We ran DFT-r2SCAN on orthorhombic Na$_{2}$GeO$_{3}$ (Cmc2$_{1}$, #36) (+3% (001) biaxial strain, out-of-plane dimension fixed) and found that its mean distance to the nearest neighbour is 1.963 Å, its shortest distance from Ge to its first shell of neighbours is 1.737 Å and its longest distance from Ge to its first shell of neighbours is 1.830 Å.

We ran DFT-PBE on a free-standing 2D crystal of SbScSeTe$_{2}$ and found that its mean distance to the nearest neighbour is 2.907 Å, its height between the outermost atoms is 6.893 Å, its lattice constant a is 4.138 Å and its mean distance from the Sc site to its 6 nearest neighbours is 2.877 Å.

When C15 HfW$_{2}$ (Fd-3m, #227) (+3% [111] uniaxial strain, lateral dimensions fixed) is calculated with DFT-PBE, the mean distance to the nearest neighbour is 2.858 Å, the shortest distance from Hf to its first shell of neighbours is 3.162 Å and the longest distance from Hf to its first shell of neighbours is 3.394 Å.

When a sheet of ReSeTe is calculated with DFT-PBE, the mean distance to the nearest neighbour is 2.591 Å, the height between the outermost atoms is 3.201 Å, the lattice constant a is 3.581 Å and the mean distance from the Re site to its 6 nearest neighbours is 2.616 Å.

When Y4AgHg2In (R-3m) (+1.12% shear strain between [0001] and [11-20]) is calculated with DFT-r2SCAN, the mean distance to the nearest neighbour is 3.147 Å, the shortest distance from Ag to its first shell of neighbours is 3.144 Å and the longest distance from Ag to its first shell of neighbours is 3.195 Å.

When CoPt7Ni6 (C2/m) (+1.5% uniaxial strain along [001], other dimensions held) is calculated with DFT (LDA), the mean distance to the nearest neighbour is 2.581 Å, the shortest distance from Ni to its first shell of neighbours is 2.575 Å and the longest distance from Ni to its first shell of neighbours is 2.696 Å.

When a free-standing 2D crystal of GeAs$_{2}$STe$_{3}$ (lattice fixed to that of GeSb$_{2}$STe$_{3}$) is calculated with DFT (LDA), the mean distance to the nearest neighbour is 2.768 Å, the height between the outermost atoms is 9.474 Å and the mean distance from the As site to its 6 nearest neighbours is 2.778 Å.

We ran PBE+D3(BJ) on trigonal ScBP$_{2}$ (P3m1, #156) (lattice fixed to that of AlBP$_{2}$) and found that its mean distance to the nearest neighbour is 2.248 Å and its mean distance from the Sc site to its first shell of neighbours is 2.603 Å.

We ran DFT-r2SCAN on monoclinic GeSi$_{3}$C$_{3}$Sn (Cm, #8) (+1% (100) biaxial strain, out-of-plane dimension fixed) and found that its mean distance to the nearest neighbour is 1.992 Å, its shortest distance from Ge to its first shell of neighbours is 2.284 Å and its longest distance from Ge to its first shell of neighbours is 2.504 Å.

When InAl2As3 (P3m1) (on the lattice of InAl2Sb3) is calculated with DFT-PBE, the mean distance to the nearest neighbour is 2.694 Å and the mean distance from the As site to its 4 nearest neighbours is 2.756 Å.

We ran DFT-PBEsol on a free-standing 2D crystal of HfSn$_{3}$S$_{8}$ (-1% in-plane biaxial strain) and found that its mean distance to the nearest neighbour is 2.547 Å, its height between the outermost atoms is 2.983 Å, its shortest distance from Hf to its first shell of neighbours is 2.545 Å and its longest distance from Hf to its first shell of neighbours is 2.545 Å.

We ran DFT-PBEsol on tetragonal BaTiO3 (P4mm) (+1.8% shear strain between [110] and [001]) (remark: doubtful: the cells may differ in a second way, such as a distortion that only some of them made, so their differences needn't come from the stated change) and found that its mean distance to the nearest neighbour is 2.055 Å, its shortest distance from Ti to its first shell of neighbours is 1.849 Å and its longest distance from Ti to its first shell of neighbours is 2.225 Å.